Crystal & Case & Functional & Remark & Result \\
\hline
missing O atom with N added, near the boundary of amorphous HfO$_2$ on amorphous InGaZn$_4$O$_7$ & a-InGaZn$_4$O$_7$ side of interface 2, d = 0.9 Å & HISS & one site in one model; the glass itself may hold the carrier; includes a wider rearrangement of the stack; the same calculation in HSE06 missed its lab check & +4/-1 trap level above the valence band edge of amorphous InGaZn$_4$O$_7$ 2.66 eV \\
TiN(100) (clean surface) & reaction [C4H9S]* + WCl5 → Cl* + [C4H9S]WCl4 at a full inhibitor layer of butanethiol (bound by BuSH → C4H9S* + ½ H2; 5.6 per nm²), less one molecule per cell,, 1.78 nm² periodic slab model & r²SCAN+rVV10 & not checked against measurements; other bonds change too; the reference layer relaxed to a lower form & E(separated products) − E(separated reactants) 0.03 eV \\